PBEsol+DMFT run on TiNb3B4 (Cm) finished: max. long-lived d moment (PM state) = 0.056 μ_B, largest unscreened (instantaneous) d-shell local moment = 1.690 μ_B, quasiparticle mass enhancement factor m*/m_b = 1.085
PBEsol+DMFT run on tetragonal Mg1 Nb2 Si2 (P4/mbm, no. 127) finished: max. long-lived d moment (PM state) = 0.149 μ_B, largest unscreened (instantaneous) d-shell local moment = 1.744 μ_B, quasiparticle mass enhancement factor m*/m_b = 1.136
PBEsol+DMFT run on monoclinic Mg1 Te4 V2 (C2/m, no. 12) finished: max. long-lived d moment (PM state) = 2.272 μ_B, largest unscreened (instantaneous) d-shell local moment = 2.698 μ_B
PBEsol+DMFT run on tetragonal Co1 Fe1 Ni2 (P4/mmm, no. 123), (001) plane strained biaxially by +1% finished: max. long-lived d moment (PM state) = 2.406 μ_B, largest unscreened (instantaneous) d-shell local moment = 2.678 μ_B